Computed values

crystal; symmetry; case; method; maximum atomic displacement in the host lattice [Å]
ScAg2GaS4; I-4; neutral Ag_{i}, 32 atoms per supercell; DFT-PBEsol; 0.811
VSe2; P63/mmc; neutral N_{i}, 36 atoms per supercell; r2SCAN+D3(BJ); 0.794
Hf3ZrIn3; P63/m; neutral Zr interstitial, 28-atom cell; DFT-r2SCAN; 0.956
Hf6PtIn2; P-62m; neutral Hf vacancy (14-fold site), 27-atom cell; DFT-r2SCAN; 0.179